cubic GaSb, substitutional tantalum impurity at the gallium site, x_Ta = 12.5% / DFT-PBEsol (remark: doubtful: the moment doesn't fit the electron count, so bands are partly filled on this k-mesh) / net spin moment of the cell 1.718 μB / largest spin moment on one atom 0.860 μB
Pd2GeO6 in No. 12, nanosheet, thickness 1 layer / HSE06+D3(BJ) / calculated band gap 3.32 eV
Ca3SiO4Br2 in No. 2, (110) face, d_slab = 8.8 Å / rVV10 / ionization energy 5.93 eV
Ag3Cu in R-3m, (11-20) surface, 12.7 Å film / DFT-PBEsol / surface energy 1.22 J/m²
Ba2AuO4 in No. 139, (001) face, d_slab = 12.9 Å / DFT-PBEsol / density of states within about 0.2 eV of the Fermi level 0.139 states/eV per atom
MgSc2Zn in P4mm, (110) surface, 11.1 Å film / AM05 / density of states within about 0.2 eV of the Fermi level 1.187 states/eV per atom
Ta2MoSi2 in P4/mbm / DFT-PBEsol / density of states within about 0.2 eV of the Fermi level 0.582 states/eV per atom / shear modulus (Hill average) 128.8 GPa / Young's modulus (Hill average) 325.7 GPa / elastic constant C11 405.4 GPa / elastic constant C12 150.4 GPa / elastic constant C13 166.5 GPa
Pb2SeTe in R3m, (11-20) surface, 4.3 Å film / SOGGA / ionization energy 4.72 eV
Rh4CuAl3 in No. 47, substitutional cobalt impurity at the rhodium site (next to 8 Al and 6 Rh), 1 in every 16 substituted / BEEF-vdW / density of states within about 0.4 eV of the Fermi level 0.420 states/eV per atom
W3Ru in No. 223, substitutional zirconium impurity at the tungsten site, 1 in every 24 substituted / DFT (r2SCAN) / density of states within about 0.4 eV of the Fermi level 0.901 states/eV per atom
Pt4Pd4Bi in No. 139, (100) face, d_slab = 8.5 Å / hybrid DFT (HSE06) / work function 4.84 eV
MgZn3Sn2O8 in No. 12, neutral oxygen vacancy (next to 1 Mg, 2 Sn and 1 Zn), 28-atom supercell, referenced to the pure elements / DFT-PBEsol / formation energy 4.41 eV
Sr3HfV2O9 in No. 164, neutral hydrogen in an interstitial position, 30-site supercell / r2SCAN+rVV10 / density of states within about 0.4 eV of the Fermi level 0.189 states/eV per atom / spin polarisation near the Fermi level 97.49 % / net spin moment of the cell 3 μB / largest spin moment on one atom 0.858 μB
MoCo3Si3Ge in No. 1 / rMS-RPBEl / density of states within about 0.4 eV of the Fermi level 0.725 states/eV per atom
AgCd2AlS4 in No. 40 / hybrid DFT (HSE06) / electron effective mass 0.21 electron masses
KNaCdSnS4 in No. 82 / hybrid DFT (HSE06) / calculated band gap 3.07 eV
SrCuCo2F8 in No. 65, (010) face, d_slab = 7.2 Å / DFT-PBEsol / calculated band gap 0.00 eV
D019 Ti3In in No. 194, substitutional arsenic impurity at the indium site, x_As = 25% / DFT-PBEsol / density of states within about 0.4 eV of the Fermi level 1.139 states/eV per atom
CoCr2Se4 in No. 12, (110) face, d_slab = 6.8 Å / DFT-PBEsol (remark: doubtful) / surface energy 0.73 J/m²
FeRhNi2 in No. 123, neutral rhodium vacancy, 32-site supercell / DFT (r2SCAN) / mean outward shift of the defect site's first shell of neighbours -0.043 Å / largest shift of a host atom 0.075 Å
CoSe2 in No. 227, (001) face, d_slab = 4.8 Å / hybrid DFT (HSE06) / work function 5.13 eV
K3ReH6 in No. 225 / DFT-PBEsol / lattice constant a 8.438 Å / density 3.422 g/cm³ / mean distance to the nearest neighbour 2.083 Å / shortest distance between two atoms 1.767 Å
GaAl2N3 in No. 119, (100) face, d_slab = 7.8 Å / hybrid DFT (HSE06) / surface energy 2.28 J/m²
YCu4Al2 in No. 139, (101) face, d_slab = 7.9 Å / hybrid DFT (HSE06) / calculated band gap 0.00 eV